antiparallel bilayer HfSe$_2$ sliding from AbC AcB to AbC BaC stacking, +4% in-plane biaxial strain, sites labeled bottom to top, uppercase for anions and lowercase for cations
functional: r2SCAN+rVV10
remark: not checked against measurements
lattice constant (fixed at the lone layer's with this strain): 3.898 Å
change in the electrostatic potential step (vacuum above minus below): -61.7 mV
switchable 2D polarization (half the magnitude of the change in the vertical dipole per area): 0.273 pC/m
interlayer binding energy: 15.11 meV/Å²
sliding barrier: 14.06 meV per unit cell
sliding barrier per area: 1.068 meV/Å²

bilayer of WSSe (Se-W-S from the bottom) on WSe2 sliding from AbA BaB to AbA CbC stacking, sites labeled bottom to top, uppercase for anions and lowercase for cations, strained to the same lattice parameter
functional: r2SCAN+rVV10
remark: not checked against measurements
lattice constant: 3.268 Å
biaxial strain of the WSe2 layer: -1.06 %
biaxial strain of the WSSe (Se-W-S from the bottom) layer: 0.97 %
magnitude of the electrostatic potential step across a lone WSSe layer on this lattice: 0.706 V
change in the electrostatic potential step (vacuum above minus below): 6.1 mV
switchable 2D polarization (half the magnitude of the change in the vertical dipole per area): 0.027 pC/m

5-layer stack of WSe2 in AbA CaC AbA BaB AcA stacking, site letters run upward through the stack, cations lowercase and anions uppercase
functional: r2SCAN+rVV10
lattice constant (fixed at the lone layer's): 3.303 Å

3-layer stack of InSe in AbbA BccB CbbC stacking, site letters run upward through the stack, cations lowercase and anions uppercase
functional: r2SCAN+rVV10
lattice constant (fixed at the lone layer's): 4.005 Å